Calculated properties

Calculations on NaHf3N4 (space group P63/mmc, No. 194) with DFT-PBEsol yield a magnetic moment per atom of 0.00 μ_B/atom.

Calculations on Ba3Lu2O6 (space group Cmce, No. 64) with hybrid DFT (HSE06) yield a magnetic moment per atom of 0.00 μ_B/atom.

With DFT (r2SCAN), we obtain for CsGaS3 (space group P21/c, No. 14) a magnetic moment per atom of 0.00 μ_B/atom.

With DFT (r2SCAN), we obtain for MgZn2Te3 (space group Cmc21, No. 36) a magnetic moment per atom of 0.00 μ_B/atom.

Calculations on TlIn5S8 (space group Cm, No. 8) with r2SCAN+rVV10 yield a magnetic moment per atom of 0.00 μ_B/atom.

With hybrid DFT (HSE06), we obtain for Sn2Sb2Se5 (space group P-3m1, No. 164) a magnetic moment per atom of 0.00 μ_B/atom.

Calculations on Al2Te2O5(TeO3)2 (space group P1, No. 1) with hybrid DFT (HSE06) yield a magnetic moment per atom of 0.00 μ_B/atom.

With HSE06+D3, we obtain for ordered Cd0.25Zn0.75S (space group I-42m, No. 121) a magnetic moment per atom of 0.00 μ_B/atom.

Calculations on Al2Ti7O15 (space group C2/m, No. 12) with DFT (r2SCAN) (remark: the magnetic order is undecided) yield a magnetic moment per atom of 0.13 μ_B/atom.

Calculations on hexagonal HfB2 with DFT (r2SCAN) yield a magnetic moment per atom of 0.00 μ_B/atom.

With DFT (r2SCAN), we obtain for MgPtO3 (space group R3c, No. 161) a magnetic moment per atom of 0.00 μ_B/atom.

With DFT (r2SCAN), we obtain for rock-salt SnTe (space group Fm-3m) a magnetic moment per atom of 0.00 μ_B/atom.

Calculations on AgSe6Br2 (space group P-1, No. 2) with hybrid DFT (HSE06) (remark: the magnetic order is undecided) yield a magnetic moment per atom of 0.00 μ_B/atom.

Calculations on Ba4Ti11O26 (space group P1, No. 1) with r2SCANh yield a magnetic moment per atom of 0.00 μ_B/atom.

With DFT (r2SCAN), we obtain for Y4ThN5 (space group C2/m, No. 12) a magnetic moment per atom of 0.00 μ_B/atom.

Calculations on In5Se5Cl (space group P21/m, No. 11) with r2SCAN+rVV10 yield a magnetic moment per atom of 0.00 μ_B/atom.